[HSE] hexagonal La2O3 (P-3m1), N on O's site next to N on O's site, charge +2, spin 1, on the O site with 6 La at a mean 2.73 Å and the O site with 4 La at a mean 2.39 Å, about Cs symmetry, nucleus: La with 5 O at 2.28 to 2.66 Å and 2 N at 2.47 to 3.04 Å, 3.04 Å from the atom with the most spin, mean of 2 alike (remark: the isotropic part lacks core polarization): isotropic part of the ¹³⁹La hyperfine tensor = 34.4 MHz, ¹³⁹La dipolar hyperfine term A_dip (A∥ = A_iso + 2A_dip) = 7.86 MHz